* (110) surface of molybdenum with a 2×1 superstructure of oxygen in threefold hollows at half-monolayer coverage, C atom (bonded to 2 C, and to 3 Mo of the surface; one of 2 alike) of intact adsorbed 3-hexyne, surface coverage 0.89 nm⁻²: PBEsol ΔSCF on r2SCAN+rVV10 geometries (remark: not checked against measurements; a bond of the surface opens) core-level C 1s binding-energy shift (relative to C bonded to 2 C in gaseous hexyne, after adding the adsorbate-free surface's work function) -0.93 eV